Sc3Au2Al3Zn in Cm / DFT (r2SCAN) (remark: doubtful: the cell and its end members may not have kept one structure) / excess enthalpy over a mechanical mixture of C2/m Sc<sub>3</sub>Au<sub>2</sub>Zn<sub>4</sub> and C2/m Sc<sub>3</sub>Au<sub>2</sub>Al<sub>4</sub>: -11.40 meV per atom